Simulation summary

At the LDA on r²SCAN+rVV10 geometries level, a capacitor at V = 0 (film: wurtzite Al0.67Sc0.33N (0001), both electrodes: TiN (111) with Ti termination) (8 cation planes thick, ordered alloy with zigzag chains of the rarer cation, rock-salt TiN strained to fit the film, single domain, with 1/3 F added for each outermost cation at its top interface) (remark: not checked against measurements; the electrode is strained by up to 5.6%; an interface reacted) shows a Eup − E_down per unit area of -0.46 J/m2.

At the rev-vdW-DF2 level, the band of the Hf-O stretch of OH bonded to Hf (the highest in wavenumber of 3 such; one mode per cell) at the reacting site after the step O-Hf(C5H5)(OH)2* + H2O → O-Hf(OH)3* + CpH (earlier: HfCp(NMe2)3 binds at O-H and loses NMe2 as HNMe2, then H2O replaces the grafted group's NMe2 with OH, releasing HNMe2 (twice)) on α-cristobalite SiO2(101) with 4.9 single silanols per nm² (1.6 nm² cell) (remark: such values missed their lab check in r2SCAN+rVV10; the product may have lower forms; less sure, as it couples to atoms that were held) shows a harmonic vibrational frequency of 689 1/cm.

According to r²SCAN+rVV10, a gain peak (mostly the symmetric Ge-H stretch of GeH3 bonded to Ge) in the infrared difference spectrum (after less before, reacting groups only, field normal to the surface, 20 cm-1 line width) of the step Ge2H6(g) → GeH3* + GeH3* (at two bonded surface atoms (bare Ge and bare Ge)) on Si(110) covered with hydrogen except at the reacting site (1.3 nm² supercell) (remark: the product may have lower forms) has a harmonic vibrational frequency of 2115 1/cm.

According to RPBE//rev-vdW-DF2, dissociation of adsorbed BH2OC(CH3)(CHC(CH3)(O)) into adsorbed BHOC(CH3)(CHC(CH3)(O)) and an adsorbed H atom on the (100) surface of Rh (remark: a lower, chelated state may have been missed) has a forward barrier Ea,fwd, referenced to the adsorbed reactant of 0.34 eV.

At the harmonic transition-state theory on r²SCAN+rVV10//rev-vdW-DF2 level, the reaction SiF4* → SiF3* + F* on Si-terminated Mo5Si3(110) (remark: the same calculation in rev-vdW-DF2 missed its lab check on barriers) shows a log10 of the forward rate coefficient in s⁻¹ at 200 °C of 2.8, a log10 of the forward rate coefficient in s⁻¹ at 300 °C of 4.4, a log10 of the forward rate coefficient in s⁻¹ at 400 °C of 5.4, a log10 kb (s⁻¹ per site, unit coverages) at 300 °C of 1.2 and a log10 of the reaction probability per incident gas molecule at 300 °C of -8.3.

At the r²SCAN on HSE06 geometries level, a pair made of substitutional boron on the gallium site and substitutional cadmium on the gallium site in GaN (gallium mononitride) (charge 0, spin 1/2, about C1 symmetry, nucleus: Ga with 4 N at 1.91 to 2.04 Å, 2.04 Å from the atom with the most spin) (remark: the isotropic part lacks core polarization; in a test radical the isotropic part was over 25% off the all-electron value) shows an isotropic hyperfine parameter a(⁶⁹Ga) of -76.0 MHz and an axial hyperfine coupling constant b of ⁶⁹Ga (with A∥ = a + 2b) of -1.80 MHz.

At the r²SCAN+rVV10 on r²SCAN geometries level, cleavage fracture along a (10-10) sheet of H_i defects in Si3N4 (trisilicon tetranitride) (P63/m) (β-Si3N4 structure, H areal density 4.53 nm⁻² (1 per primitive 2D cell), charge-neutral cell, cleaved at an interlayer spacing of 1.24 Å, both surfaces Si-terminated) (remark: not checked against measurements; may be of another magnetic state; may depend on the slab's thickness) shows a relaxed ΔW_sep per H atom (bulk-to-surface E_seg, negative if embrittling) of -3.40 eV, a change in relaxed work of separation ΔW_sep/W_sep,0 relative to the pure crystal of -46.6 % and an ideal work of separation to form two relaxed surfaces of 2.82 J/m2.

At the B3LYP-D4/C-PCM with 12 explicit outer waters level, aqueous [Ti(NH3)(OH)(H2O)4]²⁺ (octahedral, doublet) shows a Ti–NH₃ distance (mean) of 2.216 Å, a d_avg(Ti–OH) of 1.854 Å, a Ti–water bond distance (avg.) of 2.138 Å, a total number of HBs donated to the outer solvating waters of 10 and a number of H-bonds accepted by the solute from the outer waters of 2.

According to rev-vdW-DF2, a bilayer of GaSe-type GaInS2 (S-In-Ga-S from the bottom) on HfSe2 in AbC BccB stacking (anion positions in capital letters, lowest plane first, strained to remove the lattice mismatch) (remark: not checked against measurements; sensitive to the choice of valence shells) has an energy relative to AbC AbbA stacking of 16.03 meV per unit cell and a vdW gap d_vdW (atomic plane to atomic plane) of 3.101 Å.

According to ωB97M-V/SMD//B3LYP-D4, the third transition state in the aqueous cleavage of the Ge-Ge bond of Ge(GeH3)(OH)F-GeH3 (a cluster model of germanium) by water (3 further explicit waters, in pure water, associative path; at this point: H transfer) has an IAO charge on the central Ge atom of 1.39 e and an IAO atomic charge on the departing Ge atom of -0.16 e.

According to r2SCAN, substitutional zinc on the zirconium site in monoclinic zirconium(IV) oxide (spin magnetic moments of 0 and 1 μB in charge states 0 and -1, respectively) (remark: one charge is never the lowest (negative U); from an extrapolated curve; such values missed their lab check) has a relaxation energy in charge state 0, from the equilibrium geometry of charge state -1 of 2.79 eV and a relaxation energy in charge state -1, from the equilibrium geometry of charge state 0 of 3.77 eV.

At the rev-vdW-DF2 level, the dissociation step *COH → *OH + *C on the (100) facet of Ir (remark: not checked against measurements) shows a reaction energy with each species adsorbed separately of -0.17 eV.